## AlN (P63mc), wurtzite structure, in shear on (11-22) along [-1-123], other stresses relaxed
RPBE results
true shear stress at a shear strain of 21%: 19.3 GPa
true shear stress at a shear strain of 24.5%: 19.7 GPa
true shear stress at a shear strain of 26.2%: 19.5 GPa
true shear stress at a shear strain of 28%: 18.9 GPa